Relaxed structures from a DFT study of a Si vacancy near the interface of pseudomorphic Si0.5Ge0.5 on Si(001)

They can include metastable forms and reference structures, such as a clean host or a free molecule. Learned potentials proposed many of the starting structures, and made any amorphous part.

A periodic cell (Ge60Si179, charge -1, net moment 1 μB), relaxed in r2SCAN:
239
Lattice="12.174 0 0 0 12.174 0 0 0 33.1968" pbc="T T T"
Ge 7.911 0.599 0.696
Si 11.591 1.822 0.68
Si 3.048 3.027 0.735
Si 6.677 4.27 0.677
Ge 10.346 5.475 0.673
Ge 1.837 6.675 0.721
Si 5.47 7.97 0.691
Ge 9.119 9.166 0.706
Ge 0.631 10.315 0.705
Si 4.271 11.576 0.729
Ge 0.022 0.022 2.119
Si 3.652 1.209 2.119
Ge 7.249 2.454 2.116
Ge 10.994 3.63 2.109
Si 2.414 4.819 2.12
Ge 6.074 6.112 2.061
Ge 9.783 7.318 2.138
Si 1.226 8.498 2.133
Si 4.892 9.764 2.104
Si 8.478 10.962 2.134
Si 1.861 0.612 3.524
Si 5.444 1.79 3.529
Ge 9.124 3.04 3.533
Si 0.624 4.257 3.531
Ge 4.23 5.474 3.511
Ge 7.897 6.727 3.54
Si 11.633 7.878 3.53
Ge 3.056 9.146 3.52
Si 6.679 10.359 3.524
Ge 10.315 11.554 3.519
Si 0.017 6.061 4.904
Si 3.642 7.3 4.917
Si 7.278 8.556 4.915
Ge 10.984 9.697 4.92
Si 2.461 10.999 4.917
Si 6.075 12.168 4.915
Ge 9.717 1.207 5.005
Ge 1.219 2.424 4.954
Ge 4.858 3.615 4.958
Ge 8.49 4.868 4.981
Si 7.843 0.609 6.347
Ge 1.838 6.651 6.329
Ge 5.466 7.891 6.314
Ge 9.114 9.085 6.342
Ge 0.639 10.41 6.348
Si 4.26 11.587 6.294
Si 11.569 1.809 6.388
Si 3.031 3.046 6.38
Si 6.68 4.21 6.375
Ge 10.386 5.471 6.367
Si 7.255 2.403 7.743
Si 10.983 3.615 7.746
Ge 4.842 9.767 7.721
Ge 8.539 10.981 7.748
Si 12.172 0.03 7.798
Ge 3.648 1.203 7.763
Si 2.453 4.837 7.767
Ge 6.067 6.034 7.784
Si 9.707 7.271 7.78
Ge 1.193 8.514 7.754
Ge 9.124 3.001 9.105
Si 1.808 0.605 9.179
Si 5.473 1.847 9.172
Ge 0.621 4.224 9.182
Si 4.228 5.416 9.187
Si 7.908 6.682 9.152
Ge 11.517 7.89 9.2
Ge 3.024 9.137 9.199
Ge 6.688 10.354 9.176
Si 10.375 11.539 9.163
Ge 8.505 4.855 10.542
Ge 6.091 0.044 10.608
Ge 9.738 1.17 10.584
Si 1.254 2.396 10.6
Si 4.808 3.603 10.58
Si 0.026 6.063 10.584
Ge 3.643 7.246 10.604
Ge 7.296 8.485 10.599
Si 10.907 9.741 10.575
Si 2.384 10.982 10.557
Si 7.93 0.598 12.031
Ge 11.604 1.792 12.015
Si 3.024 2.996 12.02
Ge 6.652 4.202 11.974
Ge 10.364 5.476 11.969
Si 1.808 6.621 11.996
Si 5.464 7.872 12.001
Si 9.118 9.166 11.983
Ge 0.575 10.341 11.967
Ge 4.189 11.582 11.981
Si 3.594 1.185 13.438
Si 7.318 2.401 13.393
Ge 10.964 3.653 13.448
Si 2.424 4.826 13.391
Ge 6.041 6.059 13.428
Ge 9.699 7.327 13.392
Ge 1.202 8.463 13.381
Ge 4.834 9.71 13.38
Si 8.548 10.958 13.385
Si 12.147 12.122 13.429
Ge 5.464 1.801 14.79
Si 9.09 3.052 14.788
Si 0.641 4.284 14.814
Si 4.201 5.435 14.819
Si 7.897 6.651 14.79
Ge 6.7 10.367 14.769
Si 10.346 11.532 14.795
Ge 1.779 0.487 14.88
Ge 11.538 7.92 14.858
Ge 3.028 9.037 14.869
Ge 9.701 1.205 16.171
Ge 1.213 2.438 16.212
Si 4.866 3.65 16.18
Si 8.527 4.862 16.17
Ge 7.265 8.478 16.172
Si 10.923 9.762 16.247
Si 6.033 12.144 16.21
Ge 0.102 6.102 16.295
Si 3.609 7.197 16.257
Ge 2.296 10.757 16.435
Si 6.697 4.268 17.531
Si 10.343 5.475 17.55
Si 9.083 9.137 17.537
Si 7.853 0.589 17.566
Si 11.54 1.811 17.582
Si 3.083 3.04 17.574
Si 5.436 7.88 17.56
Si 4.242 11.511 17.61
Si 1.863 6.875 17.794
Si 0.387 10.05 17.933
Si 3.651 1.201 18.926
Si 7.293 2.444 18.905
Si 10.958 3.66 18.923
Si 2.482 4.893 18.892
Si 6.119 6.088 18.913
Si 9.794 7.354 18.878
Si 8.496 10.955 18.924
Si 12.132 12.147 18.944
Si 4.836 9.683 18.954
Si 11.761 8.236 19.895
Si 2.911 9.01 20.13
Si 0.641 4.309 20.239
Si 1.81 0.601 20.272
Si 5.478 1.83 20.276
Si 9.12 3.072 20.267
Si 4.295 5.477 20.283
Si 7.961 6.733 20.252
Si 6.677 10.335 20.278
Si 10.296 11.63 20.302
Si 0.087 6.293 21.411
Si 2.441 10.887 21.548
Si 6.085 -0.001 21.627
Si 1.223 2.465 21.61
Si 4.897 3.66 21.637
Si 8.55 4.915 21.613
Si 3.685 7.341 21.593
Si 7.329 8.532 21.63
Si 10.984 9.77 21.552
Si 9.711 1.271 21.651
Si 10.435 5.59 22.86
Si 1.847 6.735 22.927
Si 9.173 9.145 22.95
Si 0.618 10.373 22.945
Si 4.239 11.556 22.949
Si 7.901 0.627 22.998
Si 11.575 1.862 22.975
Si 3.052 3.059 22.977
Si 6.727 4.286 22.985
Si 5.498 7.925 22.976
Si 0.012 0.021 24.322
Si 3.657 1.22 24.322
Si 7.316 2.46 24.35
Si 10.994 3.737 24.276
Si 2.435 4.903 24.31
Si 6.104 6.106 24.342
Si 9.772 7.327 24.314
Si 1.228 8.546 24.312
Si 4.881 9.753 24.327
Si 8.548 10.967 24.325
Si 1.834 0.628 25.691
Si 5.48 1.842 25.692
Si 9.167 3.092 25.664
Si 0.623 4.294 25.686
Si 4.263 5.498 25.685
Si 7.943 6.711 25.686
Si 11.586 7.936 25.69
Si 3.051 9.147 25.685
Si 6.713 10.359 25.684
Si 10.366 11.586 25.692
Si 6.101 0.014 27.048
Si 9.762 1.253 27.039
Si 1.226 2.46 27.049
Si 7.321 8.534 27.05
Si 2.445 10.973 27.05
Si 4.87 3.669 27.052
Si 8.539 4.887 27.057
Si 0.012 6.111 27.061
Si 3.656 7.321 27.051
Si 10.969 9.758 27.058
Si 7.928 0.634 28.404
Si 11.582 1.845 28.419
Si 3.05 3.062 28.42
Si 6.704 4.271 28.413
Si 10.361 5.493 28.425
Si 1.837 6.714 28.426
Si 5.488 7.919 28.408
Si 9.14 9.148 28.421
Si 0.624 10.366 28.418
Si 4.273 11.578 28.412
Si 0.02 0.017 29.784
Si 3.658 1.229 29.779
Si 7.306 2.443 29.785
Si 10.969 3.664 29.79
Si 2.446 4.886 29.788
Si 6.088 6.093 29.779
Si 9.739 7.317 29.786
Si 1.227 8.544 29.786
Si 4.878 9.745 29.769
Si 8.531 10.981 29.778
Si 9.137 3.046 31.146
Si 7.906 6.704 31.148
Si 11.569 7.928 31.14
Si 3.06 9.142 31.148
Si 6.695 10.362 31.136
Si 10.364 11.583 31.139
Si 1.845 0.615 31.16
Si 5.473 1.837 31.154
Si 0.627 4.263 31.152
Si 4.269 5.488 31.16
Si 9.769 1.228 32.514
Si 1.241 2.44 32.53
Si 4.852 3.654 32.533
Si 8.49 4.862 32.5
Si 0.01 6.098 32.486
Si 3.674 7.325 32.518
Si 7.284 8.533 32.505
Si 10.959 9.754 32.495
Si 2.477 10.964 32.524
Si 6.061 12.171 32.508

A periodic cell (Ge60Si179, charge -1, net moment 1 μB), relaxed in r2SCAN:
239
Lattice="12.174 0 0 0 12.174 0 0 0 33.1968" pbc="T T T"
Ge 7.905 0.603 0.696
Si 11.586 1.825 0.681
Si 3.04 3.031 0.736
Si 6.67 4.274 0.676
Ge 10.341 5.48 0.673
Ge 1.829 6.68 0.721
Si 5.461 7.973 0.693
Ge 9.112 9.17 0.706
Ge 0.623 10.319 0.705
Si 4.263 11.581 0.73
Ge 0.021 0.029 2.118
Si 3.649 1.216 2.117
Ge 7.247 2.461 2.112
Ge 10.993 3.636 2.104
Si 2.41 4.827 2.116
Ge 6.071 6.118 2.057
Ge 9.782 7.326 2.134
Si 1.225 8.507 2.13
Si 4.889 9.773 2.101
Si 8.477 10.969 2.13
Si 1.859 0.624 3.52
Si 5.442 1.802 3.521
Ge 9.123 3.051 3.525
Si 0.622 4.268 3.525
Ge 4.225 5.487 3.504
Ge 7.895 6.74 3.53
Si 11.632 7.89 3.523
Ge 3.054 9.161 3.514
Si 6.679 10.373 3.516
Ge 10.313 11.564 3.513
Si 6.078 0.01 4.906
Ge 1.22 2.438 4.947
Ge 4.859 3.631 4.944
Si 0.02 6.076 4.893
Si 3.647 7.318 4.906
Si 7.282 8.573 4.901
Ge 10.99 9.71 4.913
Si 2.464 11.015 4.912
Ge 9.719 1.22 4.994
Ge 8.494 4.883 4.965
Si 7.846 0.63 6.335
Ge 10.389 5.491 6.35
Ge 1.843 6.675 6.313
Ge 5.473 7.916 6.297
Ge 9.117 9.101 6.328
Ge 0.642 10.43 6.34
Si 4.265 11.609 6.284
Si 11.569 1.825 6.375
Si 3.036 3.066 6.367
Si 6.683 4.232 6.353
Si 7.258 2.433 7.722
Si 10.983 3.636 7.723
Si 2.465 4.865 7.744
Ge 1.202 8.535 7.742
Ge 4.852 9.79 7.707
Ge 8.547 11 7.728
Si 0.006 0.052 7.787
Ge 3.66 1.229 7.751
Ge 6.085 6.061 7.756
Si 9.715 7.291 7.763
Ge 9.12 3.043 9.083
Ge 0.626 4.252 9.142
Si 7.92 6.706 9.135
Si 10.377 11.566 9.143
Si 1.821 0.632 9.162
Si 5.486 1.879 9.157
Si 4.251 5.448 9.15
Ge 11.522 7.918 9.183
Ge 3.035 9.162 9.183
Ge 6.7 10.381 9.159
Ge 9.727 1.207 10.543
Ge 8.518 4.893 10.542
Si 2.403 11.009 10.538
Ge 6.115 0.075 10.587
Si 1.268 2.44 10.559
Si 4.834 3.652 10.551
Si 0.031 6.08 10.551
Ge 3.668 7.267 10.575
Ge 7.309 8.511 10.577
Si 10.917 9.772 10.556
Ge 11.595 1.853 11.938
Si 1.826 6.621 11.941
Ge 0.587 10.378 11.94
Si 7.945 0.633 12.024
Si 3.047 3.051 11.968
Ge 6.667 4.237 11.976
Ge 10.382 5.525 11.967
Si 5.484 7.896 11.981
Si 9.126 9.206 11.967
Ge 4.218 11.612 11.956
Si 12.146 0.037 13.34
Ge 1.238 8.462 13.298
Si 3.625 1.25 13.363
Si 7.323 2.428 13.395
Ge 10.96 3.676 13.418
Si 2.436 4.853 13.371
Ge 6.07 6.104 13.433
Ge 9.726 7.391 13.39
Ge 4.878 9.741 13.355
Si 8.573 10.994 13.381
Ge 1.797 0.582 14.748
Ge 5.455 1.825 14.783
Si 9.099 3.069 14.787
Si 0.638 4.287 14.779
Si 4.214 5.474 14.806
Si 7.939 6.699 14.805
Ge 11.597 8.029 14.834
Ge 3.026 9.107 14.794
Ge 6.734 10.393 14.782
Si 10.404 11.57 14.761
Ge 9.691 1.205 16.161
Ge 1.175 2.441 16.19
Si 4.844 3.675 16.177
Si 8.531 4.881 16.168
Ge 0.052 6.116 16.197
Si 3.677 7.292 16.196
Ge 7.458 8.561 16.212
Si 11.378 9.981 16.227
Ge 1.955 10.789 16.222
Si 5.932 12.134 16.204
Si 7.81 0.57 17.545
Si 6.688 4.277 17.524
Si 5.519 7.936 17.549
Si 9.414 9.239 17.544
Si 4.02 11.492 17.533
Si 11.549 1.719 17.609
Si 3.037 3.067 17.562
Si 10.356 5.462 17.552
Si 1.848 6.824 17.623
Si 0.009 11.948 18.849
Si 3.591 1.2 18.901
Si 7.275 2.433 18.888
Si 10.953 3.614 18.904
Si 2.428 4.916 18.909
Si 6.098 6.1 18.905
Si 9.805 7.333 18.898
Si 1.163 8.748 18.868
Si 4.819 9.739 18.903
Si 8.542 10.961 18.911
Si 1.754 0.576 20.241
Si 5.446 1.814 20.246
Si 7.94 6.724 20.239
Si 6.684 10.343 20.235
Si 9.113 3.038 20.258
Si 0.602 4.263 20.263
Si 4.263 5.489 20.27
Si 11.624 7.932 20.266
Si 3.005 9.12 20.275
Si 10.358 11.59 20.278
Si 9.727 1.226 21.637
Si 1.201 2.422 21.612
Si 4.858 3.648 21.616
Si 8.522 4.883 21.606
Si 0.002 6.091 21.629
Si 3.647 7.309 21.635
Si 7.294 8.527 21.616
Si 10.94 9.739 21.625
Si 2.433 10.964 21.626
Si 6.085 12.172 21.609
Si 7.901 0.613 22.986
Si 11.555 1.838 22.99
Si 3.029 3.041 22.976
Si 6.692 4.266 22.969
Si 10.345 5.481 22.982
Si 1.824 6.691 22.994
Si 5.476 7.913 22.987
Si 9.119 9.134 22.985
Si 0.599 10.353 22.982
Si 4.259 11.571 22.98
Si 12.165 0.005 24.346
Si 3.65 1.224 24.342
Si 7.297 2.443 24.343
Si 2.431 4.866 24.349
Si 6.085 6.086 24.345
Si 9.729 7.305 24.345
Si 1.209 8.527 24.345
Si 4.867 9.744 24.342
Si 8.511 10.96 24.347
Si 10.949 3.66 24.353
Si 1.821 0.617 25.702
Si 5.472 1.836 25.706
Si 9.123 3.045 25.71
Si 0.603 4.269 25.712
Si 4.257 5.478 25.707
Si 7.909 6.692 25.711
Si 11.556 7.918 25.707
Si 3.038 9.136 25.701
Si 6.688 10.35 25.709
Si 10.339 11.57 25.708
Si 6.08 0.006 27.066
Si 9.732 1.221 27.074
Si 1.214 2.442 27.069
Si 4.867 3.656 27.074
Si 8.517 4.868 27.076
Si 12.168 6.096 27.073
Si 3.645 7.308 27.062
Si 7.298 8.522 27.069
Si 10.948 9.745 27.071
Si 2.431 10.964 27.062
Si 7.902 0.613 28.432
Si 11.564 1.832 28.432
Si 3.04 3.052 28.433
Si 6.691 4.26 28.439
Si 10.344 5.481 28.436
Si 1.822 6.706 28.432
Si 5.47 7.911 28.425
Si 9.121 9.135 28.434
Si 0.607 10.358 28.425
Si 4.254 11.573 28.426
Si 0.007 0.008 29.793
Si 3.646 1.223 29.792
Si 7.295 2.432 29.803
Si 10.957 3.655 29.798
Si 2.435 4.881 29.794
Si 6.076 6.088 29.793
Si 9.727 7.308 29.794
Si 1.215 8.538 29.791
Si 4.864 9.741 29.78
Si 8.514 10.965 29.796
Si 11.558 7.925 31.143
Si 6.679 10.354 31.149
Si 10.351 11.578 31.146
Si 1.832 0.612 31.167
Si 5.461 1.833 31.165
Si 9.128 3.042 31.156
Si 0.616 4.261 31.155
Si 4.256 5.486 31.168
Si 7.895 6.701 31.156
Si 3.045 9.141 31.153
Si 9.764 1.226 32.519
Si 1.233 2.441 32.532
Si 4.843 3.654 32.538
Si 8.483 4.861 32.505
Si 0.003 6.098 32.487
Si 3.665 7.326 32.521
Si 7.275 8.53 32.512
Si 10.952 9.753 32.498
Si 2.469 10.965 32.528
Si 6.053 12.17 32.514

A periodic cell (Ge60Si179, charge -1, net moment 1 μB), relaxed in r2SCAN:
239
Lattice="12.174 0 0 0 12.174 0 0 0 33.1968" pbc="T T T"
Ge 7.913 0.597 0.696
Si 11.595 1.818 0.679
Si 3.048 3.023 0.734
Si 6.678 4.265 0.677
Ge 10.348 5.471 0.673
Ge 1.837 6.671 0.721
Si 5.468 7.965 0.693
Ge 9.12 9.163 0.708
Ge 0.632 10.312 0.705
Si 4.271 11.574 0.73
Ge 0.023 0.022 2.12
Si 3.651 1.21 2.121
Ge 7.25 2.453 2.117
Ge 10.996 3.627 2.108
Si 2.413 4.817 2.119
Ge 6.074 6.11 2.062
Ge 9.784 7.317 2.138
Si 1.227 8.498 2.132
Si 4.892 9.764 2.104
Si 8.48 10.964 2.135
Si 1.857 0.621 3.527
Si 5.441 1.797 3.529
Ge 9.123 3.047 3.533
Si 0.622 4.264 3.531
Ge 4.226 5.481 3.51
Ge 7.896 6.734 3.539
Si 11.631 7.886 3.53
Ge 3.053 9.156 3.52
Si 6.678 10.369 3.522
Ge 10.314 11.563 3.521
Si 6.073 0.005 4.916
Si 0.014 6.071 4.903
Si 3.64 7.311 4.913
Si 7.279 8.569 4.91
Ge 10.985 9.708 4.922
Si 2.459 11.012 4.919
Ge 9.715 1.218 5.008
Ge 1.212 2.435 4.96
Ge 4.854 3.625 4.958
Ge 8.488 4.877 4.98
Si 7.838 0.626 6.349
Ge 1.833 6.672 6.326
Ge 5.464 7.913 6.304
Ge 9.111 9.102 6.342
Si 4.256 11.608 6.296
Si 11.56 1.83 6.397
Si 3.025 3.066 6.382
Si 6.674 4.228 6.373
Ge 10.381 5.489 6.366
Ge 0.635 10.432 6.352
Si 7.246 2.424 7.744
Ge 4.838 9.786 7.717
Ge 8.537 10.999 7.748
Si 12.169 0.053 7.806
Ge 3.643 1.227 7.767
Si 10.968 3.641 7.755
Si 2.446 4.861 7.765
Ge 6.067 6.063 7.772
Si 9.704 7.291 7.779
Ge 1.19 8.535 7.754
Ge 9.1 3.039 9.117
Si 7.902 6.708 9.149
Si 1.805 0.638 9.189
Si 5.466 1.876 9.177
Ge 0.611 4.256 9.181
Si 4.226 5.459 9.17
Ge 11.511 7.919 9.2
Ge 3.02 9.167 9.198
Ge 6.682 10.376 9.172
Si 10.368 11.568 9.167
Ge 6.085 0.064 10.603
Ge 9.722 1.204 10.581
Si 1.249 2.439 10.604
Si 4.81 3.66 10.563
Ge 8.476 4.896 10.566
Si 0.015 6.095 10.588
Ge 3.637 7.278 10.603
Ge 7.29 8.508 10.597
Si 10.901 9.769 10.578
Si 2.384 11.011 10.561
Si 7.916 0.627 12.028
Ge 11.589 1.833 12.006
Si 3.033 3.079 11.997
Ge 6.611 4.262 12.012
Ge 10.349 5.515 11.974
Si 1.798 6.664 11.997
Si 5.457 7.901 12.002
Si 9.107 9.198 11.981
Ge 0.57 10.378 11.966
Ge 4.191 11.61 11.987
Si 3.625 1.277 13.376
Si 7.303 2.437 13.384
Ge 10.945 3.689 13.447
Si 2.41 4.886 13.41
Ge 9.673 7.362 13.397
Ge 1.193 8.501 13.385
Ge 4.846 9.73 13.389
Si 8.553 10.992 13.386
Si 12.143 12.17 13.414
Ge 5.968 6.121 13.496
Ge 1.812 0.631 14.77
Ge 5.457 1.861 14.791
Si 9.075 3.059 14.778
Si 0.621 4.322 14.812
Si 7.872 6.68 14.806
Ge 6.715 10.392 14.783
Si 10.362 11.543 14.795
Si 4.095 5.546 14.934
Ge 11.518 7.963 14.855
Ge 3.019 9.097 14.87
Si 6.07 0.026 16.2
Ge 9.72 1.221 16.16
Ge 1.202 2.49 16.2
Si 4.821 3.703 16.195
Si 8.466 4.851 16.151
Ge 7.281 8.504 16.21
Ge -0.001 6.109 16.283
Si 11.007 9.804 16.27
Ge 2.385 10.976 16.261
Si 3.436 7.336 16.432
Si 6.662 4.275 17.541
Si 10.267 5.422 17.529
Si 7.889 0.599 17.562
Si 11.552 1.828 17.572
Si 3.043 3.095 17.586
Si 5.406 7.923 17.595
Si 9.159 9.13 17.562
Si 4.279 11.591 17.575
Si 0.667 10.221 17.737
Si 1.525 6.899 17.996
Si 3.655 1.248 18.925
Si 7.295 2.442 18.901
Si 10.942 3.643 18.923
Si 6.083 6.095 18.921
Si 9.783 7.274 18.879
Si 4.852 9.762 18.949
Si 8.535 10.95 18.915
Si 0.026 12.163 18.882
Si 2.399 4.91 18.963
Si 11.872 7.735 19.911
Si 2.914 9.126 20.105
Si 10.395 11.531 20.244
Si 1.835 0.59 20.269
Si 5.487 1.834 20.28
Si 9.13 3.013 20.272
Si 0.613 4.192 20.3
Si 4.26 5.487 20.293
Si 7.946 6.688 20.254
Si 6.712 10.342 20.27
Si 11.136 9.606 21.408
Si 9.762 1.175 21.62
Si 1.232 2.385 21.646
Si 4.882 3.657 21.639
Si 8.537 4.856 21.62
Si 0.035 6.07 21.572
Si 3.637 7.371 21.555
Si 7.34 8.51 21.612
Si 2.476 10.912 21.573
Si 6.109 12.17 21.625
Si 1.854 6.689 22.945
Si 5.485 7.91 22.948
Si 9.257 9.081 22.861
Si 0.643 10.312 22.918
Si 7.94 0.588 22.981
Si 11.575 1.795 22.991
Si 3.058 3.031 22.99
Si 6.715 4.253 22.989
Si 10.379 5.473 22.952
Si 4.276 11.551 22.961
Si 3.673 1.199 24.334
Si 7.331 2.42 24.34
Si 10.98 3.645 24.326
Si 2.453 4.871 24.329
Si 6.098 6.09 24.329
Si 9.773 7.294 24.313
Si 1.239 8.507 24.315
Si 4.895 9.728 24.322
Si 8.595 10.903 24.275
Si 0.016 12.126 24.314
Si 1.84 0.586 25.681
Si 5.501 1.81 25.695
Si 9.156 3.037 25.697
Si 0.629 4.257 25.692
Si 4.279 5.468 25.695
Si 7.937 6.693 25.68
Si 11.591 7.903 25.689
Si 3.064 9.118 25.682
Si 6.748 10.318 25.655
Si 10.371 11.54 25.688
Si 1.234 2.421 27.045
Si 2.455 10.942 27.048
Si 6.125 12.148 27.033
Si 9.762 1.201 27.052
Si 4.89 3.639 27.056
Si 8.54 4.864 27.053
Si 0.015 6.08 27.06
Si 3.665 7.295 27.053
Si 7.326 8.509 27.052
Si 10.974 9.723 27.061
Si 7.93 0.598 28.415
Si 11.586 1.816 28.417
Si 3.059 3.033 28.414
Si 6.713 4.252 28.421
Si 10.362 5.471 28.424
Si 1.841 6.692 28.423
Si 5.493 7.9 28.411
Si 9.143 9.122 28.425
Si 0.63 10.342 28.417
Si 4.288 11.55 28.402
Si 3.671 1.204 29.773
Si 7.314 2.42 29.786
Si 10.972 3.641 29.785
Si 2.451 4.862 29.782
Si 6.093 6.076 29.783
Si 9.742 7.294 29.789
Si 1.231 8.522 29.786
Si 4.883 9.726 29.771
Si 8.534 10.953 29.788
Si 0.027 12.168 29.784
Si 9.142 3.031 31.147
Si 0.63 4.248 31.146
Si 11.571 7.913 31.14
Si 3.062 9.129 31.148
Si 6.696 10.345 31.143
Si 10.368 11.568 31.141
Si 1.853 0.599 31.155
Si 5.478 1.823 31.153
Si 4.27 5.474 31.159
Si 7.908 6.691 31.152
Si 9.774 1.216 32.515
Si 1.246 2.428 32.525
Si 4.854 3.643 32.532
Si 8.493 4.849 32.501
Si 0.013 6.085 32.484
Si 3.675 7.313 32.518
Si 7.285 8.52 32.51
Si 10.963 9.742 32.497
Si 2.481 10.953 32.525
Si 6.064 12.161 32.51
